LAK ΔSCF on r²SCAN geometries predicts that a Zn atom (neighbours O at 1.92, 1.96 and 1.97 Å; H at 1.78 Å; nearest metal Ga at 2.97 Å; 1.78 Å from the defect) at an O vacancy holding one H (charge +1; as H on metal; the missing O was bonded to 2 In and 2 Zn; nearest metals Zn at 2.0 Å, Zn at 2.0 Å, In at 2.1 Å, Zn at 3.2 Å and Ga at 3.3 Å) in a-InGaZnO₄ model prepared by cooling at 270 K/ps (remark: not checked against measurements; a learned potential made the glass; includes a lasting rearrangement of the glass; without the cell's charged background, about 0.2 eV higher per unit of positive charge) has a core-level Zn 2p binding-energy shift (relative to its element's mean in the defect-free film) of -0.09 eV.